N2ScTi (space group Pmmn)
functional: LDA
remark: doubtful: it includes the strain energy of another functional's geometry
ΔEf: -2.49 eV/atom